formula & space group & system & theory & remark & result \\
\hline
B2 IrAl & - & - & r2SCAN & not checked against measurements & specific Sharvin conductance, (001) plane 0.324 ×10¹⁵ S/m²; specific Sharvin conductance, (110) plane 0.308 ×10¹⁵ S/m²; specific Sharvin conductance, (111) plane 0.310 ×10¹⁵ S/m²; orientation-averaged ballistic conductance per unit area 0.312 ×10¹⁵ S/m² \\
Ti-Cr compound TiCr$_2$ & Fd-3m, #227 & at the r2SCAN equilibrium geometry & LAK & - & specific Sharvin conductance, (001) plane 0.523 ×10¹⁵ S/m²; specific Sharvin conductance, (110) plane 0.537 ×10¹⁵ S/m²; specific Sharvin conductance, (111) plane 0.538 ×10¹⁵ S/m² \\
Re$_3$B (rhenium boride) & Cmcm, #63 & r²SCAN geometry, a < c < b setting & PBEsol & - & specific Sharvin conductance, (111) plane 0.918 ×10¹⁵ S/m² \\
LaRh$_3$Si$_2$ (lanthanum rhodium silicide) & P6/mmm, #191 & - & LAK & not checked against measurements; the lattice has imaginary phonons at 295 K in one or more functionals & specific Sharvin conductance, (0001) plane 0.660 ×10¹⁵ S/m²; specific Sharvin conductance, (10-10) plane 0.236 ×10¹⁵ S/m²; specific Sharvin conductance, (11-20) plane 0.236 ×10¹⁵ S/m²; specific Sharvin conductance, (10-11) plane 0.559 ×10¹⁵ S/m²; orientation-averaged ballistic conductance per unit area 0.415 ×10¹⁵ S/m² \\
Nb$_4$B$_3$C$_2$ & Cmcm, #63 & geometry optimized at the r²SCAN level, axis convention c < a < b & r²SCAN+SOC & - & specific Sharvin conductance, (001) plane 0.427 ×10¹⁵ S/m²; specific Sharvin conductance, (100) plane 0.419 ×10¹⁵ S/m²; specific Sharvin conductance, (010) plane 0.162 ×10¹⁵ S/m²; specific Sharvin conductance, (110) plane 0.418 ×10¹⁵ S/m²; specific Sharvin conductance, (101) plane 0.410 ×10¹⁵ S/m²; specific Sharvin conductance, (011) plane 0.426 ×10¹⁵ S/m² \\
Rh-Be compound RhBe & Pm-3m, #221 & - & RPBE & not checked against measurements & specific Sharvin conductance, (001) plane 1.34 ×10¹⁵ S/m²; specific Sharvin conductance, (110) plane 1.37 ×10¹⁵ S/m²; specific Sharvin conductance, (111) plane 1.38 ×10¹⁵ S/m²; orientation-averaged ballistic conductance per unit area 1.36 ×10¹⁵ S/m² \\
hcp osmium & - & - & r²SCAN (VASP) & not checked against measurements & specific Sharvin conductance, (0001) plane 1.43 ×10¹⁵ S/m²; specific Sharvin conductance, (10-10) plane 1.11 ×10¹⁵ S/m²; specific Sharvin conductance, (11-20) plane 1.17 ×10¹⁵ S/m²; specific Sharvin conductance, (10-11) plane 1.32 ×10¹⁵ S/m²; orientation-averaged ballistic conductance per unit area 1.33 ×10¹⁵ S/m² \\
Y$_3$Os$_8$B$_6$ (yttrium osmium boride) & Fmmm, #69 & r2SCAN-relaxed structure, a < b < c & r²SCAN+SOC & - & specific Sharvin conductance, (111) plane 0.363 ×10¹⁵ S/m² \\
V$_2$Al$_5$Ge$_5$ (vanadium aluminum germanide) & Cmcm, #63 & r²SCAN geometry, a < c < b setting & PBEsol & - & specific Sharvin conductance, (001) plane 0.299 ×10¹⁵ S/m²; specific Sharvin conductance, (100) plane 0.197 ×10¹⁵ S/m²; specific Sharvin conductance, (010) plane 0.263 ×10¹⁵ S/m²; specific Sharvin conductance, (110) plane 0.216 ×10¹⁵ S/m²; specific Sharvin conductance, (101) plane 0.225 ×10¹⁵ S/m²; specific Sharvin conductance, (011) plane 0.290 ×10¹⁵ S/m² \\
Hf-Ni-Sn compound Hf$_5$NiSn$_3$ & P6$_3$/mcm, #193 & at the r2SCAN equilibrium geometry & LAK & - & specific Sharvin conductance, (0001) plane 0.622 ×10¹⁵ S/m²; specific Sharvin conductance, (10-10) plane 0.336 ×10¹⁵ S/m²; specific Sharvin conductance, (11-20) plane 0.339 ×10¹⁵ S/m²; specific Sharvin conductance, (10-11) plane 0.528 ×10¹⁵ S/m² \\
Sr-Mg-Pd compound SrMg$_2$Pd & Cmcm, #63 & r²SCAN geometry, a < c < b setting & LAK & - & specific Sharvin conductance, (001) plane 0.565 ×10¹⁵ S/m²; specific Sharvin conductance, (100) plane 0.467 ×10¹⁵ S/m²; specific Sharvin conductance, (010) plane 0.306 ×10¹⁵ S/m²; specific Sharvin conductance, (110) plane 0.475 ×10¹⁵ S/m²; specific Sharvin conductance, (101) plane 0.521 ×10¹⁵ S/m²; specific Sharvin conductance, (011) plane 0.515 ×10¹⁵ S/m² \\
Hf$_2$CuSi$_4$ (hafnium copper silicide) & Cmcm, #63 & geometry optimized at the r²SCAN level, axis convention c < a < b & r2SCAN & - & specific Sharvin conductance, (001) plane 0.364 ×10¹⁵ S/m²; specific Sharvin conductance, (100) plane 0.417 ×10¹⁵ S/m²; specific Sharvin conductance, (010) plane 0.176 ×10¹⁵ S/m²; specific Sharvin conductance, (110) plane 0.416 ×10¹⁵ S/m²; specific Sharvin conductance, (101) plane 0.353 ×10¹⁵ S/m²; specific Sharvin conductance, (011) plane 0.364 ×10¹⁵ S/m² \\
Y-Mg-Ga compound YMgGa & P-62m, #189 & at the r2SCAN equilibrium geometry & PBEsol & - & specific Sharvin conductance, (0001) plane 0.110 ×10¹⁵ S/m²; specific Sharvin conductance, (10-10) plane 0.0590 ×10¹⁵ S/m²; specific Sharvin conductance, (11-20) plane 0.0579 ×10¹⁵ S/m²; specific Sharvin conductance, (10-11) plane 0.0983 ×10¹⁵ S/m² \\
L12 Pt$_3$Sn & Pm-3m, #221 & at the r2SCAN equilibrium geometry & r2SCAN & the lattice has imaginary phonons at 295 K in one or more functionals & specific Sharvin conductance, (001) plane 0.211 ×10¹⁵ S/m²; specific Sharvin conductance, (110) plane 0.239 ×10¹⁵ S/m²; specific Sharvin conductance, (111) plane 0.242 ×10¹⁵ S/m² \\
L21 Ni$_2$CuSn & - & at the r2SCAN equilibrium geometry & r²SCAN+SOC & the lattice has imaginary phonons at 295 K in one or more functionals & specific Sharvin conductance, (001) plane 1.06 ×10¹⁵ S/m²; specific Sharvin conductance, (110) plane 1.04 ×10¹⁵ S/m²; specific Sharvin conductance, (111) plane 1.07 ×10¹⁵ S/m² \\
Ti2PbC & P63/mmc & - & LAK & not checked against measurements & specific Sharvin conductance, (0001) plane 0.278 ×10¹⁵ S/m²; specific Sharvin conductance, (10-10) plane 0.706 ×10¹⁵ S/m²; specific Sharvin conductance, (11-20) plane 0.702 ×10¹⁵ S/m²; specific Sharvin conductance, (10-11) plane 0.700 ×10¹⁵ S/m²; orientation-averaged ballistic conductance per unit area 0.599 ×10¹⁵ S/m² \\
CsCl-type TiRh & - & - & HSE06 & not checked against measurements; the lattice has imaginary phonons at 295 K in one or more functionals; this method has a lower state, which isn't used & specific Sharvin conductance, (001) plane 1.31 ×10¹⁵ S/m²; specific Sharvin conductance, (110) plane 1.34 ×10¹⁵ S/m²; specific Sharvin conductance, (111) plane 1.36 ×10¹⁵ S/m²; orientation-averaged ballistic conductance per unit area 1.34 ×10¹⁵ S/m² \\
Pd$_5$TlAs (palladium thallium arsenide) & P4/mmm, #123 & at the r2SCAN equilibrium geometry & LAK & - & specific Sharvin conductance, (001) plane 0.258 ×10¹⁵ S/m²; specific Sharvin conductance, (100) plane 0.207 ×10¹⁵ S/m²; specific Sharvin conductance, (110) plane 0.222 ×10¹⁵ S/m²; specific Sharvin conductance, (101) plane 0.222 ×10¹⁵ S/m²; specific Sharvin conductance, (111) plane 0.224 ×10¹⁵ S/m² \\
Lu-Ag compound LuAg$_2$ & I4/mmm, #139 & at the r2SCAN equilibrium geometry & r2SCAN & - & specific Sharvin conductance, (001) plane 0.437 ×10¹⁵ S/m²; specific Sharvin conductance, (100) plane 0.449 ×10¹⁵ S/m²; specific Sharvin conductance, (110) plane 0.488 ×10¹⁵ S/m²; specific Sharvin conductance, (101) plane 0.462 ×10¹⁵ S/m²; specific Sharvin conductance, (111) plane 0.480 ×10¹⁵ S/m² \\
YRu$_2$Ge$_2$ (yttrium ruthenium germanide) & I4/mmm, #139 & at the r2SCAN equilibrium geometry & PBEsol & - & specific Sharvin conductance, (001) plane 0.668 ×10¹⁵ S/m²; specific Sharvin conductance, (100) plane 0.461 ×10¹⁵ S/m²; specific Sharvin conductance, (110) plane 0.450 ×10¹⁵ S/m²; specific Sharvin conductance, (101) plane 0.508 ×10¹⁵ S/m²; specific Sharvin conductance, (111) plane 0.461 ×10¹⁵ S/m² \\
Sr10Al4Si6O & Immm & r2SCAN structure, axes a < b < c & HSE06 & - & specific Sharvin conductance, (001) plane 0.0104 ×10¹⁵ S/m²; specific Sharvin conductance, (100) plane 0.126 ×10¹⁵ S/m²; specific Sharvin conductance, (010) plane 0.00831 ×10¹⁵ S/m²; specific Sharvin conductance, (110) plane 0.118 ×10¹⁵ S/m²; specific Sharvin conductance, (101) plane 0.122 ×10¹⁵ S/m²; specific Sharvin conductance, (011) plane 0.00969 ×10¹⁵ S/m² \\
L12 LaTl3 & Pm-3m & r2SCAN structure & r2SCAN & - & specific Sharvin conductance, (001) plane 0.561 ×10¹⁵ S/m²; specific Sharvin conductance, (110) plane 0.568 ×10¹⁵ S/m²; specific Sharvin conductance, (111) plane 0.558 ×10¹⁵ S/m² \\
C15 Al$_2$Ca & - & - & r2SCAN & not checked against measurements & specific Sharvin conductance, (001) plane 0.650 ×10¹⁵ S/m²; specific Sharvin conductance, (110) plane 0.642 ×10¹⁵ S/m²; specific Sharvin conductance, (111) plane 0.599 ×10¹⁵ S/m²; orientation-averaged ballistic conductance per unit area 0.641 ×10¹⁵ S/m² \\
B1 titanium carbide & - & - & LAK & not checked against measurements & specific Sharvin conductance, (001) plane 0.306 ×10¹⁵ S/m²; specific Sharvin conductance, (110) plane 0.323 ×10¹⁵ S/m²; specific Sharvin conductance, (111) plane 0.337 ×10¹⁵ S/m²; orientation-averaged ballistic conductance per unit area 0.326 ×10¹⁵ S/m² \\
Zr$_5$Sn$_3$C (zirconium tin carbide) & P6$_3$/mcm, #193 & at the r2SCAN equilibrium geometry & LAK & - & specific Sharvin conductance, (0001) plane 0.437 ×10¹⁵ S/m²; specific Sharvin conductance, (10-10) plane 0.255 ×10¹⁵ S/m²; specific Sharvin conductance, (11-20) plane 0.258 ×10¹⁵ S/m²; specific Sharvin conductance, (10-11) plane 0.392 ×10¹⁵ S/m² \\
YCuAl & P-62m & r2SCAN structure & HSE06 & - & specific Sharvin conductance, (0001) plane 0.530 ×10¹⁵ S/m²; specific Sharvin conductance, (10-10) plane 0.440 ×10¹⁵ S/m²; specific Sharvin conductance, (11-20) plane 0.439 ×10¹⁵ S/m²; specific Sharvin conductance, (10-11) plane 0.561 ×10¹⁵ S/m² \\
NaPd$_3$Si$_2$ (sodium palladium silicide) & Imm2, #44 & geometry optimized at the r²SCAN level, axis convention c < a < b & PBEsol & - & specific Sharvin conductance, (001) plane 0.267 ×10¹⁵ S/m²; specific Sharvin conductance, (100) plane 0.231 ×10¹⁵ S/m²; specific Sharvin conductance, (010) plane 0.278 ×10¹⁵ S/m²; specific Sharvin conductance, (110) plane 0.266 ×10¹⁵ S/m²; specific Sharvin conductance, (101) plane 0.269 ×10¹⁵ S/m²; specific Sharvin conductance, (011) plane 0.275 ×10¹⁵ S/m² \\
ZrTi2O & Cmmm & r2SCAN structure, axes c < a < b & r2SCAN & - & specific Sharvin conductance, (001) plane 0.365 ×10¹⁵ S/m²; specific Sharvin conductance, (100) plane 0.594 ×10¹⁵ S/m²; specific Sharvin conductance, (010) plane 0.529 ×10¹⁵ S/m²; specific Sharvin conductance, (110) plane 0.580 ×10¹⁵ S/m²; specific Sharvin conductance, (101) plane 0.471 ×10¹⁵ S/m²; specific Sharvin conductance, (011) plane 0.403 ×10¹⁵ S/m² \\
NaCl-type yttrium monosulfide & - & - & LAK & not checked against measurements & specific Sharvin conductance, (001) plane 0.708 ×10¹⁵ S/m²; specific Sharvin conductance, (110) plane 0.760 ×10¹⁵ S/m²; specific Sharvin conductance, (111) plane 0.780 ×10¹⁵ S/m²; orientation-averaged ballistic conductance per unit area 0.750 ×10¹⁵ S/m² \\
IrO2 & P42/mnm & - & PBEsol & not checked against measurements & specific Sharvin conductance, (001) plane 0.535 ×10¹⁵ S/m²; specific Sharvin conductance, (100) plane 0.690 ×10¹⁵ S/m²; specific Sharvin conductance, (110) plane 0.653 ×10¹⁵ S/m²; specific Sharvin conductance, (101) plane 0.588 ×10¹⁵ S/m²; specific Sharvin conductance, (111) plane 0.616 ×10¹⁵ S/m²; orientation-averaged ballistic conductance per unit area 0.633 ×10¹⁵ S/m² \\
Y-Ag-Sn compound YAgSn & P6$_3$mc, #186 & at the r2SCAN equilibrium geometry & LAK & - & specific Sharvin conductance, (0001) plane 0.0648 ×10¹⁵ S/m²; specific Sharvin conductance, (10-10) plane 0.102 ×10¹⁵ S/m²; specific Sharvin conductance, (11-20) plane 0.105 ×10¹⁵ S/m²; specific Sharvin conductance, (10-11) plane 0.0960 ×10¹⁵ S/m² \\
Sr-Hg compound SrHg$_2$ & Imma, #74 & r2SCAN-relaxed structure, a < b < c & HSE06 & - & specific Sharvin conductance, (111) plane 0.422 ×10¹⁵ S/m² \\